{"formula": "TiVO4", "sg": "Pnc2", "case": "-2% uniaxial strain along [001]", "xc": "r2SCAN meta-GGA", "spin polarisation in the vicinity of the Fermi level [%]": 99.96}
{"formula": "Li8VO6", "sg": "R-3, No. 148", "case": "+2.25% biaxial strain in (0001), no Poisson relaxation", "xc": "GGA-PBEsol", "remark": "doubtful", "spin polarisation in the vicinity of the Fermi level [%]": 99.70}
{"formula": "CoFe", "sg": "Cmmm, No. 65", "case": "-1% [001] uniaxial strain", "observed": "unstrained CoFe (ordered CsCl type, Pm-3m): ordered moment 3.05 μB (for Fe, approximate)", "xc": "GGA-PBEsol", "spin polarisation in the vicinity of the Fermi level [%]": -64.67, "maximum atom-resolved spin moment [μ_B]": 2.522, "applied uniaxial stress (σ > 0 for tension) [GPa]": -2.584}
{"formula": "Pt4GeV", "sg": "P-6m2", "case": "+1.2% biaxial strain in the (0001) plane", "xc": "r2SCAN meta-GGA", "spin polarisation in the vicinity of the Fermi level [%]": 46.47, "maximum atom-resolved spin moment [μ_B]": 1.680, "total energy per atom referenced to zero strain [meV atom⁻¹]": 5.159, "average in-plane stress (tensile positive) [GPa]": 4.626}
{"formula": "Co3Pt2Mn", "sg": "P4/mmm", "xc": "GGA-PBEsol", "spin polarisation in the vicinity of the Fermi level [%]": -7.19, "maximum atom-resolved spin moment [μ_B]": 2.180}
{"formula": "VSnSe4", "sg": "P-3m1, No. 164", "xc": "r²SCAN+rVV10", "spin polarisation in the vicinity of the Fermi level [%]": 71.21, "maximum atom-resolved spin moment [μ_B]": 1.531}
{"formula": "Sr2ScReO6", "sg": "Fm-3m, No. 225", "case": "+2.25% biaxial strain in (001), no Poisson relaxation", "xc": "optB86b-vdW", "remark": "doubtful", "spin polarisation in the vicinity of the Fermi level [%]": 30.32, "maximum atom-resolved spin moment [μ_B]": 0.647}
{"formula": "YFeCu", "sg": "Imma", "xc": "GGA-PBE", "spin polarisation in the vicinity of the Fermi level [%]": -51.75, "maximum atom-resolved spin moment [μ_B]": 1.794}
{"formula": "CuZnPb2O6", "sg": "R3, No. 146", "xc": "r2SCAN meta-GGA", "spin polarisation in the vicinity of the Fermi level [%]": -87.08}
{"formula": "Ba2TiRuO6", "sg": "P4/mmm, No. 123", "case": "using the Sr2TiRuO6 cell parameters", "xc": "r²SCAN+rVV10", "remark": "doubtful", "spin polarisation in the vicinity of the Fermi level [%]": -67.40, "maximum atom-resolved spin moment [μ_B]": 1.399}
{"formula": "LiMg6MnO8", "sg": "P4/mmm, No. 123", "case": "-2% biaxial strain parallel to (100)", "xc": "GGA-PBEsol", "remark": "doubtful: the average over energy may be far from the value at the Fermi level itself, and can even change the other way", "spin polarisation in the vicinity of the Fermi level [%]": 35.90}
{"formula": "W4CrN5", "sg": "I4/m, No. 87", "case": "at a pressure of 3 GPa", "xc": "vdW-DF2", "remark": "doubtful", "spin polarisation in the vicinity of the Fermi level [%]": 20.51}
{"formula": "HfVTi2O8", "sg": "Cmm2", "case": "-1% biaxial strain in the (100) plane", "xc": "GGA-PBEsol", "remark": "doubtful", "spin polarisation in the vicinity of the Fermi level [%]": 92.89, "total energy per atom referenced to zero strain [meV atom⁻¹]": 4.196}
{"formula": "VAlO3", "sg": "R32", "case": "+1.5% biaxial strain in the (0001) plane", "xc": "GGA-PBEsol", "spin polarisation in the vicinity of the Fermi level [%]": 99.98, "maximum atom-resolved spin moment [μ_B]": 1.826, "total energy per atom referenced to zero strain [meV atom⁻¹]": 5.398, "average in-plane stress (tensile positive) [GPa]": 6.583}
{"formula": "Ba2CeMoSe6", "sg": "P4/mmm, No. 123", "xc": "GGA-PBEsol", "remark": "doubtful", "spin polarisation in the vicinity of the Fermi level [%]": 50.92, "maximum atom-resolved spin moment [μ_B]": 1.095}
{"formula": "Bi2RuFeO6", "sg": "R3, No. 146", "case": "-4.5% biaxial strain parallel to (0001)", "xc": "GGA-PBE", "remark": "doubtful", "spin polarisation in the vicinity of the Fermi level [%]": 43.44}
{"formula": "BaSr2Ru3O9", "sg": "P4/mmm, No. 123", "case": "+1% biaxial strain in (100), no Poisson relaxation", "xc": "GGA-PBEsol", "spin polarisation in the vicinity of the Fermi level [%]": 0.17, "average in-plane stress (tensile positive) [GPa]": 4.243}
{"formula": "VGe3", "sg": "Pm-3n", "case": "+0.75% uniaxial strain along [111]", "xc": "GGA-PBE", "remark": "doubtful", "spin polarisation in the vicinity of the Fermi level [%]": -37.11}
{"formula": "TiTaRuCo", "sg": "F-43m, No. 216", "case": "at a pressure of 2 GPa", "xc": "GGA-PBE", "remark": "doubtful", "spin polarisation in the vicinity of the Fermi level [%]": 27.99}
{"formula": "Ba3Ru2O7", "sg": "I4/mmm", "case": "+1% uniaxial strain along [001]", "xc": "GGA-PBEsol", "spin polarisation in the vicinity of the Fermi level [%]": -3.87, "total energy per atom referenced to zero strain [meV atom⁻¹]": 0.307, "applied uniaxial stress (σ > 0 for tension) [GPa]": 1.406}
{"formula": "GdCo2Ge2", "sg": "I4/mmm, No. 139", "xc": "r2SCAN meta-GGA", "remark": "doubtful", "spin polarisation in the vicinity of the Fermi level [%]": 12.38}
{"formula": "W2VN3", "sg": "P-6, No. 174", "case": "using the Ta2VN3 cell parameters", "xc": "GGA-PBEsol", "remark": "doubtful", "spin polarisation in the vicinity of the Fermi level [%]": 26.00, "maximum atom-resolved spin moment [μ_B]": 0.502}
{"formula": "Fe4P", "sg": "P-43m, No. 215", "xc": "GGA-PBE", "spin polarisation in the vicinity of the Fermi level [%]": -24.07, "maximum atom-resolved spin moment [μ_B]": 1.975}
{"formula": "BiMnO3", "sg": "R3c", "case": "on the lattice of BiNiO3", "xc": "GGA-PBEsol", "remark": "doubtful", "spin polarisation in the vicinity of the Fermi level [%]": -3.61}
{"formula": "Fe5Co3Ni2", "sg": "P4/mmm", "xc": "DFT-LDA", "spin polarisation in the vicinity of the Fermi level [%]": -64.59, "maximum atom-resolved spin moment [μ_B]": 2.563}
{"formula": "Mn2PAs", "sg": "Pmn2_1, No. 31", "case": "-1.5% biaxial strain parallel to (001)", "xc": "GGA-PBE", "spin polarisation in the vicinity of the Fermi level [%]": -51.09, "maximum atom-resolved spin moment [μ_B]": 1.610}
{"formula": "Li6CoBi2", "sg": "P-62m, No. 189", "xc": "GGA-PBEsol", "spin polarisation in the vicinity of the Fermi level [%]": -49.62, "maximum atom-resolved spin moment [μ_B]": 1.333}
{"formula": "MnGeN2", "sg": "P3m1", "case": "-1% biaxial strain in the (0001) plane", "observed": "unstrained MnGeN2 (Pna21): ordered moment 3.5 μB (for Mn, 298 K)", "xc": "GGA-PBE", "remark": "not the ground state; doubtful", "spin polarisation in the vicinity of the Fermi level [%]": -46.99, "maximum atom-resolved spin moment [μ_B]": 2.290, "total energy per atom referenced to zero strain [meV atom⁻¹]": 1.643}
{"formula": "TiYAl2O6", "sg": "P-3m1, No. 164", "xc": "WC", "spin polarisation in the vicinity of the Fermi level [%]": 100, "maximum atom-resolved spin moment [μ_B]": 0.910}
{"formula": "La3FeAl2O9", "sg": "P4/mmm, No. 123", "case": "+1.5% [001] uniaxial strain", "xc": "GGA-PBE", "remark": "doubtful: the k-mesh, or the interpolation on it, may be too coarse", "spin polarisation in the vicinity of the Fermi level [%]": -52.28, "maximum atom-resolved spin moment [μ_B]": 2.118}
{"formula": "H2CoO2", "sg": "P-3m1, No. 164", "case": "+1.6% biaxial strain in (0001), no Poisson relaxation", "xc": "r²SCAN+rVV10", "spin polarisation in the vicinity of the Fermi level [%]": -100, "maximum atom-resolved spin moment [μ_B]": 2.709, "total energy per atom referenced to zero strain [meV atom⁻¹]": 2.358, "average in-plane stress (tensile positive) [GPa]": 3.183}
{"formula": "Na5NiSO2", "sg": "P4/mmm, No. 123", "xc": "GGA-PBEsol", "spin polarisation in the vicinity of the Fermi level [%]": -100, "maximum atom-resolved spin moment [μ_B]": 0.778}